Within r2SCAN, Si3Ge (P-4m2) with C on 0.521% of the Si sites (1.9×10²⁰ cm⁻³) (ordered alloy, periodic array of neutral dopants, site beside 4 Si, at the undoped r2SCAN lattice, site symmetry -42m, no spin-orbit coupling) (remark: not checked against measurements; another form is close in energy, and other methods may prefer it) is found to have a band velocity relative to the undoped band's (corrected for the array's band folding, conduction band, at the level that one electron per dopant would reach) of 1.01, a spectral weight kept by the unfolded band (conduction band, at the level that one electron per dopant would reach) of 99 %, a share of the band on C (conduction band, at the level that one electron per dopant would reach) of 0.1 % and a share of the band on the replaced atom before doping (conduction band, at the level that one electron per dopant would reach) of 0.3 %.